Simulation summary

With r2SCAN+rVV10, we obtain for La4Sb3Te [P2/c] a minimum lanthanum–antimony bond distance d_min of 3.21 Å and a minimum lanthanum–tellurium bond distance d_min of 3.29 Å.
Calculations on W2Yb2C3 [C2/m] with r2SCAN meta-GGA yield a minimum tungsten–carbon bond distance d_min of 2.02 Å and a minimum ytterbium–carbon bond distance d_min of 2.42 Å.
With r2SCAN+rVV10, we obtain for Ag2RbAsSe4 [I222] a minimum arsenic–selenium bond distance d_min of 2.34 Å, a minimum silver–selenium bond distance d_min of 2.56 Å and a minimum rubidium–selenium bond distance d_min of 3.41 Å.
Calculations on V4MnO12 [P1] with r2SCAN+U yield a minimum vanadium–oxygen bond distance d_min of 1.60 Å and a minimum manganese–oxygen bond distance d_min of 1.82 Å.
With r2SCAN+rVV10, we obtain for C13H11IN2O4S [P-1] a minimum hydrogen–nitrogen bond distance d_min of 1.02 Å, a minimum carbon–hydrogen bond distance d_min of 1.08 Å, a minimum oxygen–nitrogen bond distance d_min of 1.23 Å, a first-neighbor distance r(C–C) of 1.38 Å, a minimum oxygen–sulfur bond distance d_min of 1.43 Å and a minimum carbon–iodine bond distance d_min of 2.10 Å.
With r2SCAN meta-GGA, we obtain for AgPd3Mn2 [P4/mmm] a minimum manganese–palladium bond distance d_min of 2.66 Å and a minimum palladium–silver bond distance d_min of 2.86 Å.
Calculations on BaZnBe2F8 [C2/m] with r2SCAN meta-GGA yield a minimum beryllium–fluorine bond distance d_min of 1.51 Å, a minimum zinc–fluorine bond distance d_min of 1.94 Å and a minimum barium–fluorine bond distance d_min of 2.66 Å.
Calculations on MnBPO6H2 [P3121] with r2SCAN+U yield a minimum hydrogen–oxygen bond distance d_min of 0.97 Å, a minimum boron–oxygen bond distance d_min of 1.45 Å, a minimum phosphorus–oxygen bond distance d_min of 1.52 Å and a minimum manganese–oxygen bond distance d_min of 2.15 Å.
Calculations on Al3Fe5B2 [P4/mbm] with r2SCAN meta-GGA yield a minimum iron–boron bond distance d_min of 2.04 Å, a minimum aluminum–boron bond distance d_min of 2.43 Å and a minimum iron–aluminum bond distance d_min of 2.44 Å.
Calculations on VNaP2Se6 [C2] with r2SCAN+rVV10 yield a minimum phosphorus–selenium bond distance d_min of 2.20 Å, a minimum vanadium–selenium bond distance d_min of 2.51 Å and a minimum sodium–selenium bond distance d_min of 2.93 Å.
With r2SCAN meta-GGA, we obtain for PdRuAs [F-43m] a minimum palladium–arsenic bond distance d_min of 2.49 Å and a minimum ruthenium–arsenic bond distance d_min of 2.49 Å.
Calculations on Ni5SnTe2 [I4/mmm] with r2SCAN+rVV10 yield a minimum nickel–tellurium bond distance d_min of 2.48 Å, a first-neighbor distance r(Ni–Ni) of 2.59 Å and a minimum nickel–tin bond distance d_min of 2.59 Å.